DFT results

Compound  Symmetry  Theory  Formation energy [eV per atom]
BaNp₄O₁₂  C2/m, #12  r²SCAN+U  -3.1
NaBe2InF8  C2/m  r²SCAN  -3.2
SrZnCmRuO₆  Pc, #7  r²SCAN  -2.3
SrFeIO₆  P312, #149  r²SCAN  -1.5
ScAu₈Ga₂  C2/m, #12  r²SCAN  -0.3
TlCuZrTe₂S  Cmcm, #63  r²SCAN+rVV10  -0.8
ZrPdCuAl  P-3m1  r²SCAN  -0.6
VNi₄Ir  C2/m, #12  r²SCAN  -0.2
AuAs2  Pnnm  r²SCAN  0.0
HoNiIn  P-62m  r²SCAN  -0.6
CsLiTl2Cl8  R32  r²SCAN+rVV10  -1.3
La₃Cu₆Ga₅  Immm, #71  r²SCAN  -0.4